DFT results

hexagonal Pt$_6$SiGe$_2$ (#174) by LDA => density of states within about 0.4 eV of the Fermi level 0.232 states/eV per atom
orthorhombic ReMoS$_4$ (#51) by PBE+D3(BJ) => density of states within about 0.4 eV of the Fermi level 0.413 states/eV per atom
tetragonal Ni$_9$Fe$_2$Mn (#123) by PBEsol => density of states within about 0.4 eV of the Fermi level 0.845 states/eV per atom, spin polarisation near the Fermi level -34.01 %, largest spin moment on one atom 3.219 μB
face-centered cubic palladium by r2SCAN (remark: doubtful) => density of states within about 0.4 eV of the Fermi level 1.515 states/eV per atom
rhombohedral Al$_2$CdSc$_4$Mg (#166) by LDA => density of states within about 0.4 eV of the Fermi level 0.698 states/eV per atom
trigonal W$_3$TaS$_6$Te$_2$ (#156) by PBE+D3(BJ) (remark: doubtful) => density of states within about 0.4 eV of the Fermi level 0.241 states/eV per atom
monoclinic Ta$_2$Ti$_2$Si$_3$Ge (#6), As$_{Ge}$, site fraction 1/4 by PBE => density of states within about 0.4 eV of the Fermi level 0.579 states/eV per atom
WTaS3Se (P3m1) by LDA => density of states within about 0.4 eV of the Fermi level 0.342 states/eV per atom
tetragonal Co$_2$LaGe$_2$ (#139) by r2SCAN => density of states within about 0.4 eV of the Fermi level 0.741 states/eV per atom
B2 RhAl (#221), Al$_{Rh}^{×}$, 32-atom supercell by r2SCAN (remark: doubtful) => density of states within about 0.4 eV of the Fermi level 0.315 states/eV per atom
hexagonal MoNbN$_2$ (#187), Mn$_{Mo}$, site fraction 1/9 by r2SCAN => density of states within about 0.4 eV of the Fermi level 0.365 states/eV per atom, spin polarisation near the Fermi level -1.10 %, net spin moment of the cell 4.175 μB, largest spin moment on one atom 3.898 μB
rhombohedral Pb$_2$PF (#166), S$_{P}$, 12.5% S doping by rSCAN (remark: doubtful) => density of states within about 0.4 eV of the Fermi level 0.140 states/eV per atom
MgCuSn (F-43m), neutral Mg-on-Sn antisite, 24-atom cell by PBEsol (remark: doubtful) => density of states within about 0.4 eV of the Fermi level 0.306 states/eV per atom
C15 Laves phase BaPd2 (Fd-3m), neutral Ba vacancy, 24-atom cell by PBE => density of states within about 0.4 eV of the Fermi level 0.336 states/eV per atom
tetragonal Ni$_8$PtMn$_3$ (#123), Co$_{Ni}$ (site 2 of 3), 6.25% Co doping by vdW-DF2 => density of states within about 0.4 eV of the Fermi level 0.985 states/eV per atom, spin polarisation near the Fermi level -8.51 %, net spin moment of the cell 30.66 μB, largest spin moment on one atom 3.311 μB
tetragonal Si$_3$CGe$_2$ (#119), N$_{C}$, site fraction 1/5 by LDA => density of states within about 0.4 eV of the Fermi level 0.169 states/eV per atom
rhombohedral ZrFe$_2$PbO$_6$ (#146), V$_{Fe}^{×}$ (site 2 of 2), 30-atom supercell by PBE (remark: not the ground state; doubtful) => density of states within about 0.4 eV of the Fermi level 0.324 states/eV per atom
epsilon-dititanium nitride, V$_{N}^{×}$, 24-atom supercell by PBE => density of states within about 0.4 eV of the Fermi level 0.637 states/eV per atom
CdSnSeTe (R3m), neutral Sn-on-Se antisite, 28-atom cell by PBE => density of states within about 0.4 eV of the Fermi level 0.238 states/eV per atom
trigonal AlGaNAs (#156), Sb$_{As}$, site fraction 1/9 by PBE => density of states within about 0.4 eV of the Fermi level 0.169 states/eV per atom
C14 Mg$_2$Ca by WC => density of states within about 0.4 eV of the Fermi level 0.658 states/eV per atom
hexagonal Ga$_3$Hf$_5$ (#193) by MS2 => density of states within about 0.4 eV of the Fermi level 0.707 states/eV per atom
SrZrB4C4 (P4/m) by LDA => density of states within about 0.4 eV of the Fermi level 0.116 states/eV per atom
trigonal CuAl$_2$ (#164), +2% biaxial strain in the (0001) plane ({111} of the parent cubic lattice) by PBE => density of states within about 0.4 eV of the Fermi level 0.297 states/eV per atom
triclinic Al$_7$Ni (#2) by r2SCAN => density of states within about 0.4 eV of the Fermi level 0.388 states/eV per atom
L12 Tl$_3$La, Hg$_{Tl}$, site fraction 1/24 by r2SCAN (remark: doubtful) => density of states within about 0.4 eV of the Fermi level 0.426 states/eV per atom
orthorhombic VTa$_2$Sc (#25) by r2SCAN => density of states within about 0.4 eV of the Fermi level 1.117 states/eV per atom
hexagonal zirconium trichloride (ZrCl$_3$) (#193), Hf$_{Zr}$, 16.7% Hf doping by LAK => density of states within about 0.4 eV of the Fermi level 0.193 states/eV per atom
rhombohedral Bi$_2$AgIrLu$_2$ (#160) by PBEsol => density of states within about 0.4 eV of the Fermi level 0.161 states/eV per atom
TaNbN2 (Pmm2), C substituting for N (next to 4 Nb and 2 Ta), 25% C by LDA => density of states within about 0.4 eV of the Fermi level 0.329 states/eV per atom
orthorhombic SnHg$_3$S$_4$ (#65) by AM05 => density of states within about 0.4 eV of the Fermi level 0.231 states/eV per atom
cubic GaAlNb$_6$ (#200), Zn$_{Ga}$, site fraction 1/4 by r2SCAN => density of states within about 0.4 eV of the Fermi level 1.174 states/eV per atom